We ran a collision-limit estimate on ωB97M(2)//PBE0-D3(BJ) on the gas-phase reaction Hf(OMe)3(SH) → Hf(OMe)3 + SH (remark: not checked against measurements) and found that its log10 k_∞ (s⁻¹), upper bound, 200 °C is -24.8, its log10 k_∞ (s⁻¹), upper bound, 300 °C is -17.1 and its log10 k_∞ (s⁻¹), upper bound, 400 °C is -11.7.

We ran harmonic transition-state theory on rev-vdW-DF2 on AlH₃(ads) → AlH₂(ads) + H(ads) on Al-terminated Al₃Ti(110) (remark: this method missed its lab check on barriers) and found that its log10 of the rate constant of the forward reaction in s⁻¹ at 200 °C is 10.4, its log10 of the rate constant of the forward reaction in s⁻¹ at 300 °C is 10.9, its log10 of the rate constant of the forward reaction in s⁻¹ at 400 °C is 11.2, its 300 °C reverse rate constant per site at unit coverages, log10(k/s⁻¹) is 11.0 and its log10 of the reactive sticking coefficient at 300 °C is 0.0.

We ran r2SCAN-D4//ωB97X-D3(BJ) on the gas-phase dissociation TaEtCl2 → TaCl2 + C2H5 (remark: not checked against measurements; a ground state's spin is unsure) and found that its bond dissociation energy (BDE) at 0 K is 2.74 eV.

When the 24 Ga atoms in melt-quenched amorphous InGaZnO₄ (quench rate 270 K/ps) (pristine, quenched model 8) is calculated with r2SCAN with semicore states (remark: such values missed their lab check; a learned potential made the glass), the ⁷¹Ga C_Q magnitude averaged over all sites is 18.3 MHz, the mean absolute ⁷¹Ga quadrupolar coupling constant C_Q over the 17 sites coordinated by 4 O atoms is 18.2 MHz and the mean absolute ⁷¹Ga quadrupolar coupling constant C_Q over the 6 sites coordinated by 5 O atoms is 20.2 MHz.

We ran r2SCAN+rVV10 on the etch step *RuCl2 + *Cl → RuCl3(g) (the Ru is an adatom, and takes Cl from the terrace) on Ru(0001) with a terrace Cl coverage of 4.0 nm⁻² (A = 1.01 nm² per surface cell) (remark: not checked against measurements; a structure isn't fully relaxed; other bonds change too) and found that its activation energy barrier is 0.91 eV and its barrier for the reverse step, starting from the adsorbed products is 0.51 eV.

When the reaction Hf(NMe2)4 → C8H23HfN4* + H* (by C-H scission; Hf(NMe2)4 = tetrakis(dimethylamido)hafnium) on bare Pt(111) (1.07 nm² cell) is calculated with optB88-vdW//r2SCAN+rVV10 (remark: r2SCAN+rVV10 missed its lab check on barriers; its electronic state is in doubt), the activation barrier relative to the adsorbed state is 0.75 eV and the apparent activation energy relative to the separated reactants is -2.91 eV.

When oxygen vacancy in amorphous Ga–Zn–O (Ga:Zn = 2:1) (sample #2, 168 atoms) is calculated with HSE06 (relaxed in HSE06) (remark: a learned potential made the glass; not checked against measurements; the RPA puts such levels lower in energy), the depth of the thermodynamic transition level ε(+2/0) below the CBM, using the most stable site for each charge is 0.32 eV.

When a free-standing 1.21 nm thick (100) film of TaAs [I41md] (7 atomic layers) is calculated with PBEsol on rescaled r2SCAN geometries (remark: not checked against measurements), the energy per atom relative to the bulk crystal at 0 K is 0.457 eV/atom and the excess energy per unit nominal surface area at 0 K is 2.57 J m⁻².

When gaseous BMe2F⁺ (doublet, cation of: fluorodimethylborane) is calculated with ωB97X-D3(BJ), the energy of zero-point vibrations is 2.088 eV.

When the gas-phase dissociative electron attachment e⁻ + SeH(NCO) → Se(NCO)⁻ + H is calculated with ωB97M-V//ωB97X-D3(BJ) (remark: not checked against measurements), the thermodynamic threshold (T = 0 K) is 0.40 eV.

When N₂O on hydroxylated m-HfO₂ (1̄11) with 2.3 on-top OH, 2.3 bridging OH and 2.3 co-adsorbed H₂O molecules per nm² (associative (non-dissociative) adsorption at 0.76 nm⁻²) is calculated with r2SCAN+rVV10, the slab deformation energy is 0.06 eV, the energy cost of distorting the adsorbate from its free geometry to its adsorbed geometry is 0.01 eV, the adsorbate-slab interaction energy, excluding deformation energies is -0.59 eV, the E_ads,nl (nonlocal dispersion part of the adsorption energy) is -0.20 eV, the ΔZPE_ads is 0.02 eV and the highest harmonic vibrational frequency of the adsorbate is 2359 cm^-1.

We ran ωB97M-V without VV10//ωB97X-D3(BJ) on gaseous GeMeBr2 (name: dibromo(methyl)germanium) (remark: not checked against measurements) and found that its orientationally averaged static electronic polarizability is 13.7 Å³.

We ran PBEsol on r2SCAN geometries on an extra Li atom in amorphous Zr2Al2O7 (Fermi level at mid-gap) (remark: not checked against measurements; a learned potential made the glass) and found that its ground-state charge state is 1 e.

We ran r2SCAN ΔSCF on r2SCAN+rVV10 geometries on a C atom (bonded to 2 O and C) of intact adsorbed acetic acid on Ge(100)-p(2×2) (clean, buckled dimers) (areal coverage of 0.78 per square nanometer) (remark: not checked against measurements; less sure, as electrons probably drifted into a level that the hole pulls down) and found that its BE(C 1s) − BE(C 1s, C bonded to 2 O and C in AcOH gas) is -1.90 eV and its relaxation contribution to the C 1s chemical shift, referenced to carbon bonded to 2 O and one C in the free AcOH molecule is -3.88 eV.

We ran r2SCAN+rVV10//rev-vdW-DF2 on CCHCO* → CHC* + CO* on Ni(111) (remark: the same calculation in rev-vdW-DF2 missed its lab check) and found that its forward barrier E_a,fwd, referenced to the adsorbed reactant is 0.58 eV.

When gaseous SiHI⁺ (doublet, cation of: iodosilylene) is calculated with ωB97X-D3(BJ), the q_Hirshfeld(Si) is 0.62 e, the q_Hirshfeld(H) is 0.03 e, the q_Hirshfeld(I) is 0.34 e, the Hirshfeld spin density on Si is 0.67, the Hirshfeld spin density on H is 0.12 and the Hirshfeld spin density on I is 0.21.